{"compound": "CdMg3S2Te2", "space_group": "Pm, No. 6", "system": "+1.5% biaxial strain in the (001) plane, other dimensions held", "method": "r2SCAN", "strain energy per atom [meV atom⁻¹]": 4.092, "average in-plane normal stress (+ tensile, − compressive) [GPa]": 1.484}